First-principles data

Within rev-vdW-DF2, a rhombohedral-stacked MoSe2 bilayer in the AbA BcB configuration (1 GPa pressure applied perpendicular to the layers, first letter is the lowest site, anion sites in capitals) (remark: not checked against measurements; sensitive to the choice of valence shells) is found to have a van der Waals gap (distance between facing atomic planes) of 3.037 Å. free-standing h-BN monolayer with one B vacancy and one Ag adatom, at 4% biaxial tensile strain was studied in rev-vdW-DF2 on r2SCAN+rVV10 geometries (remark: not checked against measurements; leaving the opening costs more), where its barrier to cross the sheet from its landing position equals 1.25 eV. polar orthorhombic HfO2 doped with 12.5% Ce (cation-site basis), dopant-ordered by filling adjacent cation planes perpendicular to the Pca2_1 c axis in turn (Hf28Ce4O64 supercell, zero stress) was studied in PBEsol (remark: not checked against measurements), where its Hill bulk modulus, B_H equals 214 GPa and its shear modulus (Voigt–Reuss–Hill average) equals 102 GPa. An O atom (bonded to 1 In, 1 Ga and 2 Zn; 3.08 Å from the defect) at an O vacancy holding two H (charge +2; as one H on metal and a hydroxyl; the missing O was bonded to 1 Ga and 2 Zn; nearest metals Ga at 1.8 Å, Zn at 2.5 Å, Zn at 2.8 Å, In at 3.1 Å and Ga at 3.7 Å) in low-density a-InGaZnO4 (ρ = 4.75 g/cm³) was studied in LAK on r2SCAN geometries (remark: such values missed their lab check; a learned potential made the glass), where its ¹⁷O QCC (C_Q) equals 1.65 MHz. SiFI/t-WSi2(112) (Si-terminated) was studied in rev-vdW-DF2, where its net Bader charge of the adsorbate equals -0.06 e, its work-function difference between the surface with and without the adsorbate, one adsorbate per 1.24 nm² equals 0.25 eV and its highest harmonic wavenumber of the adsorbate equals 805 cm^-1. Within rev-vdW-DF2 with HSE06 band edges, a copper interstitial defect in B-ditantalum pentoxide (atoms exchanged with reservoirs of the pure elements) (remark: a lower state may be missing; not checked against measurements) is found to have a defect formation energy with E_F halfway between the VBM and CBM of 0.41 eV and a favored charge state for the Fermi level at the gap center of 1 e. Within PBEsol + Landauer transport, H (interstitial) at the C54-TiSi2 (113) twin GB (areal solute density 1.4 atoms/nm², lattice parameters ordered a < b < c) (remark: the same calculation in r2SCAN missed its lab check on pure metals' clean boundaries; may not be converged) is found to have a solute contribution to the specific grain boundary resistance of 0.060 fΩ m², a RA product of 1.72 fΩ m², a mean electron reflectivity of 50.8 % and a Landauer–Büttiker conductance per unit area of 0.2953 ×10¹⁵ S/m². the reaction Al(CH3)(Cp)* → Al(Cp)* + CH3* on Al-terminated θ-CuAl2(001) was studied in r2SCAN+rVV10//rev-vdW-DF2 (remark: the same calculation in rev-vdW-DF2 missed its lab check; a bond is so stretched that an adsorbate may be little more than its pieces; the barrier may be far too high, as the path may not begin at the reactant's lowest pose; the path may not begin at the reactant's pose), where its activation energy from the adsorbed reactant equals 0.48 eV. gaseous GeMeF3 (name: trifluoro(methyl)germane) was studied in ωB97M-V//ωB97X-D3(BJ), where its germanium 4p content of the orbital containing the added electron in the relaxed negative ion equals 32 %, its germanium 4s content of the orbital containing the added electron in the relaxed negative ion equals 28 %, its fluorine 2p content of the orbital containing the added electron in the relaxed negative ion equals 24 %, its carbon 2p content of the orbital containing the added electron in the relaxed negative ion equals 6 %, its fraction of the relaxed anion's excess-electron orbital outside the occupied free-atom shells equals 5 % and its root-mean-square radius of the excess electron's orbital at the optimized anion geometry equals 1.8 Å. polar o-phase (Pca21) HfO2 containing uncompensated O vacancies at a site concentration of 6.25% (Hf32O60 supercell, zero stress) was studied in r2SCAN+rVV10, where its volume per cation equals 32.79 Å^3 and its ⟨δ_polar⟩ of the anions from fluorite sites equals 0.318 Å. ion-pair production in the gas phase (e + VI3 → VI2⁺ + I⁻ + e) was studied in ωB97M-V//ωB97X-D3(BJ) (remark: not checked against measurements), where its E_th (thermochemical, 0 K) equals 7.66 eV. Within r2SCAN ΔSCF on HSE06 geometries, a Si atom (bonded to 1 H at 1.47 Å and 3 O at 1.61 to 1.63 Å; 3.6 Å into the amorphous SiO2 from the interface) in a stack of 1.5% biaxially compressed SiO2/Si(001) (remark: atoms' shifts narrowly missed their lab check; one small model of the interface; the frozen core made Si's shifts 12% too large in test molecules; includes this model's interface dipole) is found to have a core-level shift (CLS) of Si 2p from its mean binding energy at interior sites of the silicon layer of 3.70 eV. CH3C(C)CHC(CH)CH3(a) → CH3C(CH)CHC(C)CH2(a) + H(a) on the Ru(10-15) facet was studied in optB88-vdW//rev-vdW-DF2 (remark: not checked against measurements), where its ΔE_rxn (species adsorbed separately) equals -0.48 eV. Within PBE0-D3(BJ), the gas-phase reaction MoCl5(SMe) → MoCl5 + SMe (remark: not checked against measurements) is found to have a bond dissociation enthalpy at 298 K of 79.8 kJ mol⁻¹ and an entropy change of the reaction at 298 K and 1 bar of 158 J/(mol K). Within scalar-relativistic r2SCAN, a two-atom system of uncharged Co and Sb in free space (collision treated classically, repulsive wall only, lowest state found, as a function of relative translational energy) (remark: not checked against measurements) is found to have a transport cross-section σ_tr at E = 100 eV of 4.37 Å², a transport cross-section σ_tr at E = 300 eV of 2.78 Å², a transport cross-section σ_tr at E = 1000 eV of 1.49 Å² and a transport cross-section σ_tr at E = 3000 eV of 0.795 Å². Substitutional niobium in diamond cubic elemental silicon was studied in HSE06 (remark: less sure for a partly filled d or f shell), where its transition level ε(1+/0) measured from the VBM equals 0.34 eV, its transition level ε(1+/0) measured down from the CBM equals 0.81 eV, its transition level ε(0/1-) measured from the VBM equals 0.68 eV and its transition level ε(0/1-) measured down from the CBM equals 0.46 eV. Experiment gives Si (Fd-3m) a defect level below the conduction band of 0.62 eV (for Nb, donor, Nb implanted, junction space-charge techniques) and a defect level below the conduction band of 0.28 eV (for Nb, acceptor, Nb implanted, junction space-charge techniques).